DFT results

compound, space group, case, method, result
triclinic KLiNp2Br8, P-1, -, r²SCAN+U, electric field gradient Vzz at K -1.39 ×10²¹ V/m²; EFG asymmetry (K) 0.76; K quadrupolar coupling magnitude 2.03 MHz; highest ν_NQR(K) 1.11 MHz; electric field gradient Vzz at Li 0.113 ×10²¹ V/m²; EFG asymmetry (Li) 0.30
monoclinic Pu2NBr3, C2/m, -, r²SCAN+rVV10 shifted to the HSE06 gap, "calculated energy difference ΔE (absorption onset minus band gap) 0.26 eV; energy at which direct absorption first reaches 10 per micrometre 1.87 eV; linear absorption coefficient (direct transitions, 589 nm) 15 per μm; η_max of an ideal 0.5 μm thick solar cell (direct transitions only) 22.5 %"
monoclinic Na3Sr2TcO6, C2/m, -, r2SCAN, electron m* at 3° relative to the c axis 17 m_e
orthorhombic YWO4, Cmmm, -, r²SCAN+U, Curie–Weiss temperature 78 K
C7H6HgI2N2, P21/c, -, r²SCAN+rVV10 shifted to the HSE06 gap, "energy at which direct absorption first reaches 1 per micrometre 3.41 eV; calculated energy difference ΔE (absorption onset minus band gap) 0.23 eV; energy at which direct absorption first reaches 10 per micrometre 3.97 eV; linear absorption coefficient (direct transitions, 589 nm) 0.00 per μm; η_max of an ideal 0.5 μm thick solar cell (direct transitions only) 1.5 %"
SrCaNi2, Amm2, -, r2SCAN, partial DOS of Sr 4d states at EF per eV and Sr atom 0.33; partial DOS of Ca 3d states at EF per eV and Ca atom 0.20; partial DOS of Ni 3d states at EF per eV and Ni atom 0.54
Ru2Rh6Pt, C2/m, 99Ru Mössbauer spectrum, r2SCAN, isomeric shift of ruthenium referred to Ru metal -0.13 mm/s; signed quadrupole coupling constant (QCC) of Ru 0.04 mm/s; electric field gradient Vzz at Ru 0.49 ×10²¹ V/m²; EFG asymmetry (Ru) 0.85
monoclinic Cs2OsH7, C2/c, -, r2SCAN, calculated Eg (direct) 1.22 eV; calculated electronic band gap Eg with SOC included 1.14 eV
AgZnAl2, R-3m, -, r2SCAN, electric field gradient Vzz at Al -1.16 ×10²¹ V/m²; EFG asymmetry (Al) 0.00; Al quadrupolar coupling magnitude 4.13 MHz; highest ν_NQR(Al) 1.24 MHz
trigonal Pt2ZrO6, P-31m, -, r²SCAN + spin-orbit coupling, spin splitting of the valence band 0.00 meV; VB spin-splitting coefficient α 0.00 eV Å; SOC-induced conduction-band spin splitting 0.00 meV; coefficient α of the linear-in-k spin splitting in the conduction band 0.00 eV Å
tetragonal ZrPt7, I4/mmm, -, r2SCAN, density of electronic states at εF 0.94 per eV per atom
KAuF4, I4/mcm, -, r2SCAN, K 3p PDOS per atom integrated over occupied states 6.0; occupied K 3p band centre relative to the VBM -9.91 eV; Au 5d PDOS per atom integrated over occupied states 8.6; occupied Au 5d band centre relative to the VBM -2.65 eV; F 2p PDOS per atom integrated over occupied states 5.6; occupied F 2p band centre relative to the VBM -2.64 eV
orthorhombic Ta2CrSi6, C222, -, r2SCAN, elastic stiffness constant C44 146 GPa; elastic stiffness constant C55 146 GPa; elastic stiffness constant C66 164 GPa
monoclinic C17H40N8O10, C2, -, r²SCAN+rVV10, cell volume per atom 8 Å3/atom
hexagonal Ba2Eu3Si7, P-62m, -, r2SCAN, density of electronic states at εF 0.43 per eV per atom
monoclinic Ce2InBr8, C2/m, -, r²SCAN+U, In–Br nearest-neighbor distance 2.77 angstrom; Ce–Br nearest-neighbor distance 2.91 angstrom
monoclinic BaSrCa5, C2/c, -, r2SCAN, cell volume per atom 49 Å3/atom
triclinic KSbSe2, P-1, -, r²SCAN+rVV10 shifted to the HSE06 gap, principal refractive index at 589 nm approximately along b* 2.82; refractive index at 589 nm in a direction 10° from the a axis 3.04; index of refraction at 589 nm for light polarized 16° from the c-axis 3.78
Rb3K2AuSb2, R-3m, -, r²SCAN+rVV10, calculated min. direct gap (incl. SOC) 1.51 eV
rhombohedral PbLa2Br2, R-3m, -, HSE06, calculated Eg (direct) 0.83 eV; calculated electronic band gap Eg with SOC included 0.18 eV; calculated min. direct gap (incl. SOC) 0.71 eV
tetragonal YNbRu2, P4/mmm, -, r2SCAN, "free-carrier plasma frequency 3.47 eV; vF,rms 4.25 ×10⁵ m/s; product of electrical resistivity ρ and carrier mean free path λ 20.3 ×10⁻¹⁶ Ω m²; minimum plasma frequency 3.18 eV; ħω_p (max) 3.61 eV; ρλ product along the best axis 19.0 ×10⁻¹⁶ Ω m²"
monoclinic Pt(SO4)2, P2_1/c, -, r²SCAN+rVV10, "in-plane effective electron mass m*e,∥ 13 m_e; DOS effective mass md* of the conduction band 8.9 m_e; effective density of states for electrons at T = 300 K 6.7e+20 cm⁻³; energy of the next same-spin conduction band above the lowest conduction band 0.00 eV; energy separation to the opposite-spin conduction band minimum 1.86 eV; hole eff. mass 7.2 m_e"
tetragonal Mg2Pt9Sn, P4/mmm, -, r2SCAN, CIE 1976 lightness 85; CIE a* -4; b* value 2; colour coordinate C* (CIELAB) 4
UTeBr, Pmmn, -, r²SCAN+rVV10, cell volume per atom 38 Å3/atom
La2YBi2, P4/mbm, -, r²SCAN+rVV10, Y–Bi nearest-neighbor distance 3.25 angstrom; La–Bi nearest-neighbor distance 3.27 angstrom
monoclinic Nd2Re3B6, C2/c, -, r2SCAN, cell volume per atom 12 Å3/atom
RaPb(SO4)2, Pmc21, -, r2SCAN, mean Bader basin volume V_Bader of Ra 26.0 Å3; mean Bader basin volume V_Bader of Pb 21.6 Å3; mean Bader basin volume V_Bader of S 3.4 Å3; mean Bader basin volume V_Bader of O 14.7 Å3
Mg14ZrCu, P-6m2, -, r2SCAN, reflectance at 450 nm 75 %; reflectance at 550 nm 75 %; reflectance at 633 nm 78 %; reflectance at 650 nm 78 %
orthorhombic CeAu4Si2, Cmmm, -, r2SCAN, imaginary part of the dielectric constant due to interband transitions at 0.5 eV 50; imaginary part of the dielectric constant due to interband transitions at 0.75 eV 44; imaginary part of the dielectric constant due to interband transitions at 1 eV 35; imaginary part of the dielectric constant due to interband transitions at 1.25 eV 30; imaginary part of the dielectric constant due to interband transitions at 1.5 eV 20; imaginary part of the dielectric constant due to interband transitions at 2 eV 15
monoclinic Cr2Rh3Ir4, C2/m, -, r2SCAN, density of states at the Fermi energy including spin-orbit interaction 0.90 per eV per atom; cohesive energy Ec including the spin-orbit interaction 5.52 eV/atom
triclinic Au3ScO6, P-1, -, r2SCAN, electron effective mass along a direction 7° from [1−10] 0.98 m_e; electron mass 7° off the ab-plane normal 3.4 m_e; electron effective mass along a direction 14° from [110] 24 m_e
monoclinic Cr3CoP4, Pm, -, r2SCAN, cell volume per atom 13 Å3/atom